Simulation summary

Within r2SCAN+rVV10, initially unpassivated silver (111) surface with fluorine adsorbed to an areal density of 3.5 atoms/nm² (cell area 0.86 nm²) (remark: from a provisional projection) is found to have a mean fluorine–silver ICOHP for added fluorine bound to 3 silver atoms in a face-centered cubic hollow site of -0.82 eV and a mean F–Ag bond index ICOBI at the fcc adsorption site (added F coordinated by 3 Ag) of 0.11.